crystal  space group  method  result
trigonal KSc$_{2}$Te$_{3}$  P$\bar{3}$m1  r2SCAN+rVV10  density 4.81 g/cm³; energy above competing phases 19 meV/atom; cohesive energy 4.24 eV/atom; states at Fermi level 0.38 per eV per atom
tetragonal Sr$_{4}$La$_{5}$C$_{18}$  P4/mmm  r2SCAN, for the best-conducting or the mean polarisation  photon energy at which transitions between bands give an ε2 of 1 for the best-conducting or the mean polarisation 0.53 eV; energy of the lowest plasmon for the best-conducting or the mean polarisation 2.17 eV
rhombohedral AuScO$_{2}$  R$\bar{3}$m  r2SCAN  mean linear thermal expansion at 300 K in the full quasi-harmonic approximation by r2SCAN 5.8 10⁻⁶/K; share of the positive part of the expansion at 300 K that modes with a negative Grüneisen parameter cancel, by r2SCAN 12 %; ratio of the lattice thermal conductivity to the linear expansion at 300 K in r2SCAN 3.10 MW/m
tetragonal SrCaF  P4/nmm  r2SCAN  volume 33.3 Å³/atom